Calculated properties

barium indium tantalate (Ba2InTaO6) (P4/mmm, tetragonal); revPBE (remark: doubtful); hole mass (harmonic mean over directions): 0.652 m_e
Si2CGe (I-42d, tetragonal), biaxial ε_∥ = -1%, (001) plane; LDA (remark: doubtful); hole mass (harmonic mean over directions): 0.448 m_e
mercury selenide (HgSe) (P3_221, trigonal); LDA; hole mass (harmonic mean over directions): 0.495 m_e; vs experiment: HgSe (zinc blende, F-43m): hole mass 0.78 m_e (single value)
indium fluoride (InF3) (Pm-3m, cubic), biaxial ε_∥ = -2.4%, (001) plane; TASK (remark: doubtful); hole mass (harmonic mean over directions): 0.753 m_e
CsYSn2O6 (P4/mmm); PBE; hole mass (harmonic mean over directions): 1.753 m_e
CdMnSeTe (Cm, monoclinic); PBE (remark: doubtful); hole mass (harmonic mean over directions): 0.414 m_e
MgCd3S2Se2 (Amm2, orthorhombic), biaxial ε_∥ = -1.2%, (010) plane; r²SCAN; hole mass (harmonic mean over directions): 0.365 m_e
Al3P2As (P3m1, trigonal), biaxial ε_∥ = +1.6%, (0001) plane; PBE; hole mass (harmonic mean over directions): 0.300 m_e; energy relative to the unstrained cell: 5.748 meV/atom; mean in-plane stress, positive in tension: 2.631 GPa
KLaSn2O6 (P4/mmm), -1% biaxial strain in the (110) plane; r²SCAN+rVV10 (remark: doubtful); hole mass (harmonic mean over directions): 1.865 m_e
InGaS2 (indium gallium sulfide) (P-6m2, hexagonal), biaxial ε_∥ = +1%, (0001) plane; PBE+rVV10L; hole mass (harmonic mean over directions): 0.308 m_e
MoWO6 (molybdenum tungsten oxide) (Amm2, orthorhombic), biaxial ε_∥ = +1.6%, (001) plane; r²SCAN (remark: doubtful); hole mass (harmonic mean over directions): 1.645 m_e
Hf3TiO8 (hafnium titanium oxide) (I-42m, tetragonal); PBE; hole mass (harmonic mean over directions): 1.580 m_e